At the HSE06 level, an O vacancy near the interface of amorphous La2O3 on amorphous SiO2 (1.8 Å into the amorphous La2O3 from interface 1, total charge 0, reaction: the O vacancy + H2 → 2 H on its cations) (remark: one path at one site in one model; a lower spin state wasn't relaxed; not checked against measurements) shows a forward barrier of 0.25 eV.

At the HISS level, oxygen vacancy near the a-HfO$_2$/a-In$_3$GaZn$_2$O$_8$ interface (6.4 Å into the amorphous In3GaZn2O8 from interface 1, total charge +1, reaction: H in the O vacancy → the vacancy + H on a nearby anion) (remark: one path at one site in one model; not checked against measurements) shows a forward barrier of 1.39 eV, a reverse barrier of 0.74 eV and a reaction energy (final less initial state) of 0.65 eV.

According to r²SCAN, a regular Si-O bond near the interface of HfO2/SiO2 on Si0.75Ge0.25(001) strained to Si (0.5 Å into the amorphous SiO2 from interface 1, the upper (001) face of Si0.75Ge0.25 against SiO2, total charge 0, reaction: Si-O + H2 → Si-H + H-O) (remark: one path at one site in one model; may include a change elsewhere in the stack; the reactants have a lower arrangement; not checked against measurements) has a forward barrier of 1.94 eV and a reaction energy (final less initial state) of 1.04 eV.

According to r²SCAN+rVV10, V_O near the Al$_2$O$_3$/GaN(0001) interface (0.8 Å into the amorphous Al2O3 from interface 1, the Ga face, (0001), of GaN against Al2O3, total charge 0, reaction: the O vacancy + H2 → 2 H on its cations) (remark: one path at one site in one model; not checked against measurements) has a forward barrier of 1.25 eV, a reverse barrier of 2.14 eV and a reaction energy (final less initial state) of -0.89 eV.

According to HISS, oxygen vacancy near the a-HfO$_2$/a-InGa$_3$Zn$_2$O$_8$ interface (0.7 Å into the amorphous InGa3Zn2O8 from interface 1, total charge +1, reaction: H in the O vacancy → the vacancy + H on a nearby anion) (remark: one path at one site in one model; not checked against measurements) has a forward barrier of 1.04 eV, a reverse barrier of 1.32 eV and a reaction energy (final less initial state) of -0.28 eV.

According to RPBE, a Ga dangling bond back-bonded to three As atoms near the HfO$_2$/GaAs(110) interface (1.0 Å into the GaAs from interface 1, the upper (110) face of GaAs against HfO2, total charge 0, reaction: Ga• + H2 → Ga-H + H) (remark: one path at one site in one model; the H2 is bound to the site; the released atom ends up bonded, not free; not checked against measurements) has a forward barrier of 0.70 eV.

At the r²SCAN level, host O atom near the interface of a-SiO$_2$ on a-InGaZnO$_4$ (3.2 Å into the amorphous SiO2 from interface 1, total charge +1, reaction: O-H → H on another O, sought towards the channel's middle) (remark: one path at one site in one model; may include a change elsewhere in the stack; not checked against measurements) shows a forward barrier of 0.72 eV, a reverse barrier of 1.89 eV and a reaction energy (final less initial state) of -1.17 eV.

At the HSE06 level, ordinary Si–Si bond in the vicinity of the Si(001)/SiO$_2$ interface (0.2 Å into the amorphous SiO2 from interface 2, total charge 0, reaction: Si-Si + NH3 → Si-NH2 + H-Si) (remark: one path at one site in one model; the bonds that change differ from those named; not checked against measurements) shows a forward barrier of 3.09 eV, a reverse barrier of 0.88 eV and a reaction energy (final less initial state) of 2.21 eV.

At the r²SCAN+rVV10 level, an O vacancy near the interface between amorphous SiO$_2$ and monolayer MoS$_2$, SiO$_2$ on top (2.5 Å into the amorphous SiO2 from interface 1, total charge 0, reaction: among the atoms of Si-Si + a free H atom, a step that breaks S-H and Si-Si and forms Si-O and Si-H) (remark: one path at one site in one model; a more direct path may be much lower; the start was held apart, and is no minimum; may include a change elsewhere in the stack; more than one step, with one saddle converged; not checked against measurements) shows a forward barrier of 0.31 eV.

According to HSE06, oxygen vacancy near the a-Al$_2$O$_3$/a-InGaZnO$_4$ interface (6.4 Å into the amorphous InGaZnO4 from interface 1, total charge +2, reaction: H in the O vacancy + H on a nearby anion → the vacancy + H2) (remark: one path at one site in one model; may include a change elsewhere in the stack; not checked against measurements) has a forward barrier of 0.55 eV, a reverse barrier of 0.44 eV and a reaction energy (final less initial state) of 0.12 eV.

According to r²SCAN+rVV10, regular network Ga-O bond near the interface of a-In$_3$GaZn$_2$O$_8$ with an a-Al$_2$O$_3$ overlayer (0.4 Å into the amorphous Al2O3 from interface 1, total charge 0, reaction: Ga-O + NH3 → Ga-NH2 + H-O) (remark: one path at one site in one model; a doubtful saddle; no saddle lies above both ends; not checked against measurements) has a forward barrier of 1.48 eV.

According to HSE06, a Si dangling bond (backed by three Si) near the interface of HfO2/SiO2 on Si(001) (0.6 Å into the Si from interface 4, the lower (001) face of Si against SiO2, total charge 0, reaction: Si• + NH3 → Si-NH2 + H) (remark: one path at one site in one model; the bonds that change differ from those named; the released atom ends up bonded, not free; not checked against measurements) has a forward barrier of 1.49 eV.

According to HSE06, a Ga dangling bond (backed by three N) near the interface of Si3N4 on the polar faces of GaN (0.6 Å into the GaN from interface 1, the Ga face, (0001), of GaN against Si3N4, total charge 0, reaction: among the atoms of Ga-H + HF, a step that breaks Ga-H, Ga-F, Si-F and N-H and forms Ga-F and H-H) (remark: one path at one site in one model; a more direct path may be much lower; not checked against measurements) has a forward barrier of 1.56 eV and a reverse barrier of 1.00 eV.

According to HISS, a Si₂Ge-back-bonded Ge dangling bond near the interface of SiO$_2$ with strain-free Si$_{0.5}$Ge$_{0.5}$(001) (0.9 Å into the Si0.5Ge0.5 from interface 1, total charge 0, reaction: Ge• + H2O → Ge-OH + H) (remark: one path at one site in one model; the released atom ends up bonded, not free; not checked against measurements) has a forward barrier of 1.23 eV.

According to LC-ωPBE, an O vacancy near the interface of monoclinic HfO2(001) on amorphous SiO2 (2.2 Å into the amorphous SiO2 from interface 1, total charge 0, reaction: among the atoms of Si-Si + a free H atom, a step that breaks Si-Si and Si-O and forms Si-H) (remark: one path at one site in one model; a more direct path may be much lower; not checked against measurements) has a forward barrier of 0.10 eV and a reverse barrier of 1.27 eV.

According to HSE06, oxygen vacancy near the a-Al$_2$O$_3$/a-InGaZn$_4$O$_7$ interface (2.2 Å into the amorphous InGaZn4O7 from interface 1, total charge +2, reaction: H in the O vacancy + H on a nearby anion → the vacancy + H2) (remark: one path at one site in one model; the reactants have a lower arrangement; not checked against measurements) has a forward barrier of 1.40 eV and a reaction energy (final less initial state) of 1.09 eV.

According to HSE06, silicon dangling bond with two N neighbors and one O neighbor, near the interface between Si(001) and Si$_2$N$_2$O (3.4 Å into the amorphous Si2N2O from interface 2, total charge +1, reaction: Si-H + H on an anion → bare Si + H2) (remark: one path at one site in one model; the bonds that change differ from those named; the reactants have a lower arrangement; not checked against measurements) has a forward barrier of 0.46 eV and a reaction energy (final less initial state) of -0.27 eV.

According to HISS, a regular Ga-O bond near the interface of amorphous Al2O3 on β-Ga2O3(-201) (1.8 Å into the β-Ga2O3 from interface 1, total charge 0, reaction: Ga-O + H2 → Ga-H + H-O) (remark: one path at one site in one model; the reactants have a lower arrangement; not checked against measurements) has a forward barrier of 1.17 eV.

At the HISS level, a Si dangling bond backed by two C and one N near the nitrided SiO$_2$/4H-SiC(11-20) interface (0.6 Å into the 4H-SiC from interface 1, total charge 0, reaction: Si-H → H in one of that atom's back bonds) (remark: one path at one site in one model; the bonds that change differ from those named; the same calculation in HSE06 missed its lab check) shows a forward barrier of 3.49 eV, a reverse barrier of 0.69 eV and a reaction energy (final less initial state) of 2.80 eV.

At the r²SCAN level, a regular Al-O bond near the interface of amorphous HfO2 on amorphous Al2O3 (0.3 Å into the amorphous Al2O3 from interface 2, total charge 0, reaction: among the atoms of Al-O + H2, a step that breaks H-H and forms Hf-H, Hf-H and O-H) (remark: one path at one site in one model; a more direct path may be much lower; not checked against measurements) shows a forward barrier of 1.44 eV and a reverse barrier of 0.47 eV.

At the RPBE level, a Si DB (Si_3 back-bonded) near SiO$_2$/Si$_{0.75}$Ge$_{0.25}$(001), with Si$_{0.75}$Ge$_{0.25}$ strained to Si (0.8 Å into the Si0.75Ge0.25 from interface 2, total charge 0, reaction: Si• + H2O → Si-OH + H) (remark: one path at one site in one model; the bonds that change differ from those named; the released atom ends up bonded, not free; the reactants have a lower arrangement; not checked against measurements) shows a forward barrier of 0.91 eV and a reaction energy (final less initial state) of 0.11 eV.

According to HSE06, oxygen vacancy near the a-HfO$_2$/a-In$_2$O$_3$ interface (1.3 Å into the amorphous In2O3 from interface 1, total charge +1, reaction: H in the O vacancy → the vacancy + H on a nearby anion) (remark: one path at one site in one model; may include a change elsewhere in the stack; not checked against measurements) has a forward barrier of 1.47 eV.

According to HISS, an As dangling bond (backed by one As, one Ga and one In) near the interface of Al2O3 on As-terminated In0.5Ga0.5As(001) (1.3 Å into the In0.5Ga0.5As from interface 1, the upper As-terminated (001) face of In0.5Ga0.5As against Al2O3, total charge 0, reaction: As-H → bare As + H in a nearby bond) (remark: one path at one site in one model; the bonds that change differ from those named; a higher saddle may be missing; not checked against measurements) has a forward barrier of 1.34 eV and a reverse barrier of 0.81 eV.

At the r²SCAN level, a regular Si-N bond near the interface of Si3N4 on Si(001) (0.5 Å into the Si from interface 1, total charge 0, reaction: Si-N + H2 → Si-H + H-N) (remark: one path at one site in one model; not checked against measurements) shows a forward barrier of 1.47 eV, a reverse barrier of 1.51 eV and a reaction energy (final less initial state) of -0.04 eV.